First-principles data

Formula; Symmetry; System; Functional; Result
LiMnVF6; P4_2nm; -; r²SCAN+U; "√⟨u_c²⟩ of Li at 298 K 0.119 Å; rms thermal displacement of Li atoms normal to the c axis at 298 K 0.146 Å; √⟨u_c²⟩ of Mn at 298 K 0.085 Å; rms thermal displacement of Mn atoms normal to the c axis at 298 K 0.100 Å; √⟨u_c²⟩ of V at 298 K 0.078 Å; rms thermal displacement of V atoms normal to the c axis at 298 K 0.083 Å"
SbO(SO4); P-1; -; r2SCAN; highest LO frequency of the IR-active modes 1262 cm-1
magnesia; R-3m; at 600 K; r2SCAN; "median phonon mean free path for heat conduction 4.7 nm; median velocity of the phonons responsible for heat conduction 4.7 km/s; τ_median of heat-conducting phonons 1.0 ps"
BiRuS; P21/c; at 300 K; r2SCAN; "lattice component of thermal conductivity (κl) 16 W/(m·K); monoisotopic lattice thermal conductivity 16 W/(m·K); lattice thermal conductivity at a grain size of 100 nm 5.2 W/(m·K); phononic thermal diffusivity 8.1 mm²/s; constant-volume heat capacity 1.92 MJ/(m³ K); heat-capacity-weighted anharmonic linewidth (% of frequency) 0.62"